## SrCaSn2O6 [No. 51], Pmma order with 67% unlike pairs
r2SCAN+D3(BJ) results
electron effective mass: 0.36 m_e

## HfZrO4 [No. 115], at 3 GPa
revTPSS results
electron effective mass: 0.82 m_e

## Pb2TiSnO6 [No. 25], -1.5% biaxial strain in the (100) plane
revPBE results
electron effective mass: 0.60 m_e

## RbLuSeTe [No. 25]
PW91 results
electron effective mass: 0.39 m_e

## GeSi2N4 [No. 6]
GFN1-xTB (tight binding) results
electron effective mass: 0.89 m_e

## GeSi2O6 [No. 5]
AM05 results
electron effective mass: 0.57 m_e

## WS2 [No. 194], +1.5% uniaxial strain along [1-100]
PBE+D3(BJ) results
remark: doubtful
electron effective mass: 0.53 m_e

## La2YScO6 [No. 156]
DFT (PBE) results
remark: doubtful
electron effective mass: 1.67 m_e

## Cd3HgS2Se2 [No. 25]
DFT (PBEsol) results
remark: doubtful: the gap is so narrow that the bands may be inverted
electron effective mass: 0.04 m_e

## cubic SnTiO3 [Pm-3m], on the lattice of PbTiO3
WC results
remark: doubtful
electron effective mass: 0.64 m_e

## B1 RbF
DFT (PBEsol) results
electron effective mass: 0.48 m_e

## TlBiI4 [Cmmm]
DFT (PBEsol) results
electron effective mass: 0.29 m_e

## Mg2SnZnO4 [I4mm], at 2 GPa
DFT (PBEsol) results
electron effective mass: 0.31 m_e

## Sn3Si3N8 [Pm], +2.4% biaxial strain in the (010) plane
revTPSS results
electron effective mass: 0.26 m_e

## GeInSbTe4, sheet
DFT (PBE) results
electron effective mass: 0.24 m_e

## GeBi2Sb2Te7 [P3m1], -2.4% biaxial strain in the (0001) plane
LAK results
remark: doubtful: the gap is so narrow that the bands may be inverted
electron effective mass: 0.15 m_e

## W4S3Se5 [Cm], +1.5% biaxial strain in the (100) plane, other dimensions held
PBE+D3(BJ) results
remark: doubtful
electron effective mass: 0.52 m_e

## InGaS2 [No. 187]
DFT-LDA results
electron effective mass: 0.15 m_e

## anti-Ruddlesden–Popper Ba4As2O [No. 139]
DFT (PBEsol) results
electron effective mass: 0.19 m_e

## Mg2SiO4 [No. 164]
r2SCAN meta-GGA results
electron effective mass: 0.42 m_e

## InGa3S4 [No. 156]
rev-vdW-DF2 results
electron effective mass: 0.17 m_e

## SrCdAsI [No. 25]
PBE+D3(BJ) results
electron effective mass: 0.21 m_e

## Al6Te2Se3S [Cm]
PBE+D3(BJ) results
remark: doubtful
electron effective mass: 0.42 m_e

## PbMgSe2 [No. 160]
rev-vdW-DF2 results
electron effective mass: 0.33 m_e